First-principles data

According to r2SCAN, GaAl3N4 [P63mc] has a heat of formation of -1.4 eV/atom.